First-principles data

ScSbSe2Te [Cm], two-dimensional structure, 1 monolayer; r2SCAN+D3(BJ) (remark: doubtful); electron affinity (EA): 4.5 eV